First-principles data

[r2SCAN+rVV10] a-SiO2 terminated by OH at an areal density of 4.1 nm⁻², band of the Si-O stretch of OH bonded to Si (2 modes per cell) at the reacting site before the step O-H* + (O)2Hf(NEtMe)2* → (O)3Hf(NEtMe)* + HNEtMe (earlier: Hf(NEtMe)4 binds at O-H and loses NEtMe as HNEtMe, then the grafted group loses NEtMe as HNEtMe to another O-H), 1.5 nm² cell (remark: such values missed their lab check in r2SCAN+rVV10; one small patch, and a learned potential made the glass): intensity-weighted band center in the harmonic approximation = 990 cm^-1
[r2SCAN+rVV10] a-InGaZnO4 terminated by OH at an areal density of 6.9 nm⁻², band of the In-O stretch of OH bonded to In and Zn (mixed with the Al-O stretch of O bonded to Al, Ga and In; Ga-O stretch of O bonded to Al, Ga and In; 2 modes per cell) at the reacting site after the step O-H* + O-AlMe2* → (O)2AlMe* + CH4 (earlier: AlMe3 monomer binds at O-H and loses Me as CH4), 1.2 nm² cell (remark: such values missed their lab check in r2SCAN+rVV10; one small patch, and a learned potential made the glass; noisy force constants; the product may have lower forms): intensity-weighted band center in the harmonic approximation = 472 cm^-1, harmonic vibrational frequency upon H-to-D isotopic substitution = 470 cm^-1
[DFT-r2SCAN] w-aluminium nitride, Ga(Al)–N(i), charge +1, Cs symmetry, local vibrational mode: the only one, mainly a stretch of N-N: harmonic vibrational frequency = 1512 cm^-1, ν̃_harm (¹⁴N → ¹⁵N at the defect's N) = 1486 cm^-1, harmonic frequency with ¹⁵N substituted for ¹⁴N at an N site 1.27 Å from the defect N atom = 1488 cm^-1
[DFT-PBEsol] H-passivated Ge(100)-2×1 surface made up of H–Ge–Ge–H dimers, band of the Ge-N stretch of N bonded to two C and Ge (mixed with the symmetric N-C stretch of CH3 bonded to N; one mode per cell) at the reacting site after the step Ge-H* + SiMe3(NMe2) → Ge-NMe2* + SiHMe3, 1.3 nm² cell (remark: the product may have lower forms): harmonic frequency = 545 cm^-1
[rev-vdW-DF2] Si(100)-(2×1), with one H on each dimer atom, band of the Si-H stretch of SiH bonded to three Si (the highest in wavenumber of 3 such; one mode per cell) at the reacting site after the step Si-H* + Ir(acac)3 → Si-Ir(acac)2* + Hacac, 1.2 nm² cell (remark: the product may have lower forms): harmonic frequency = 2190 cm^-1
[r2SCAN+rVV10] hydroxylated m-HfO2(-111) with 2.3 terminal and 2.3 bridging OH groups per nm², band of the antisymmetric Hf-O stretch of O bonded to three Hf and Si (one mode per cell) at the reacting site after the step O-H* + SiH3(NSi2H6) → O-SiH3* + disilazane, 1.3 nm² cell (remark: such values missed their lab check in r2SCAN+rVV10; the product may have lower forms; less sure, as it couples to atoms that were held): harmonic frequency = 489 cm^-1, harmonic vibrational frequency upon H-to-D isotopic substitution = 415 cm^-1
[DFT-PBEsol] clean Mo(110) surface, band of the rock of CH3 bonded to N (the highest in wavenumber of 4 such; one mode per cell) at the reacting site after the step SiMe3(NMe2) → SiMe3* + NMe2*, 1.1 nm² cell (remark: such values missed their lab check in r2SCAN+rVV10; the product may have lower forms): harmonic frequency = 1147 cm^-1
[r2SCAN+rVV10] 4H-SiC(0001), with one OH on each top Si atom, band of the bend of OH bonded to Hf and Si (the higher in wavenumber of 2 such; one mode per cell) at the reacting site after the step O-H* + Hf(NMe2)4 → O-Hf(NMe2)3* + HNMe2, 1.0 nm² cell (remark: an idealized termination; the product may have lower forms): harmonic frequency = 1143 cm^-1
[r2SCAN+rVV10] hydroxylated (0001) surface of α-Al2O3 at a bridging OH coverage of 15.3 nm⁻², gain peak (mostly the O-H stretch of hydrogen-bonded OH bonded to two Al) in the infrared difference spectrum (after less before, reacting groups only, field normal to the surface, 20 cm-1 line width) of the step O-H* + SiH3(NSi2H6) → O-SiH3* + disilazane, 1.4 nm² cell (remark: such values missed their lab check in r2SCAN+rVV10; the product may have lower forms): harmonic frequency = 3776 cm^-1
[HSE06 at r2SCAN's lattice] wurtzite gallium mononitride, Sc(Ga)–N(i), charge 0, C1 but nearly Cs symmetry, local vibrational mode: the 3rd highest of 3, in a phonon gap (remark: its lab check passed, but had no case like this): harmonic vibrational frequency = 401 cm^-1